[transition-state theory on optB88-vdW//r2SCAN+rVV10 (no better than guessing on published processes)] clean Ru(0001) compared with amorphous SiO2 with an OH density of 4.1 nm⁻², initial uptake of (2,4-dimethylpentadienyl)(ethylcyclopentadienyl)ruthenium after the inhibitor trimethoxy(propyl)silane (100 Pa; a layer with a one-molecule gap in each cell wherever it stays), precursor at 10 Pa (remark: r2SCAN+rVV10 missed its lab check on sticking probabilities; first steps on ideal surfaces, not a film's selectivity; one patch of a glass that a learned potential made; the slab has a lower form; this approach missed its lab check on selectivity; uptake on SiO2 is rough): log10 of the uptake rate ratio of Ru(0001) to SiO2 at 250 °C = 10.7, log10 of the uptake rate ratio of Ru(0001) to SiO2 at 350 °C = 8.8